{"formula": "rearranged form of bare monoclinic HfO2(001), then modified (O replaced by 2 Br: 0.9 per nm²)", "case": "recoil ejection of HfBr from the surface, kick along the outward normal to the group HfBr as a whole with ligands that it shared with its neighbours, which has 4 Hf-O and 1 Hf-Br bonds to the surface and whose Hf lies 1.93 Å below the highest atom, 1.06 nm² cell at 0 K", "xc": "r²SCAN molecular dynamics", "remark": "not checked against measurements", "outward kinetic energy left to the HfBrO2 once it has escaped (estimated after a recoil of 22.05 eV) [eV]": 1.11, "outward kinetic energy left to the HfBrO2 once it has escaped (estimated after a recoil of 22.37 eV) [eV]": 1.71, "outward kinetic energy left to the HfBrO2 once it has escaped (estimated after a recoil of 26.6 eV) [eV]": 6.91}